Calculated properties

Calculations on Si dangling bond with two Si and one O back bonds near the Si(001)/SiO2 interface (1.2 Å into the Si from interface 1, total charge +1, reaction: Si-H → bare Si + H in a nearby bond) with DFT (r2SCAN) (remark: one path at one site in one model; the same calculation in HSE06 missed its lab check) yield an energy of the transition state relative to the neutral passivated site alone and a hole at the valence edge of Si of 2.64 eV and an energy of the final state relative to the neutral passivated site alone and a hole at the valence edge of Si of 2.20 eV.